tetragonal MnIr(110)/rhombohedral CrGeTe3(0001) interface | r2SCAN+rVV10 (remark: this method failed a lab check: work of separation) | work of separation 1.92 J/m²
cubic GaP(110)/tetragonal ZnP2(001) interface | r2SCAN+rVV10 | work of separation 0.581 J/m² | shortest distance across 2.27 Å | interface dipole 0.288 eV
TaN(10-10) (P-6m2)/α-MoB(001) interface | r2SCAN+rVV10 | work of separation 2.32 J/m² | shortest distance across 1.48 Å | contact potential 0.762 eV
cubic BAs(110)/hexagonal CdSe(11-20) interface | r2SCAN+rVV10 | work of separation 0.587 J/m² | shortest distance across 2.03 Å | interface dipole -0.222 eV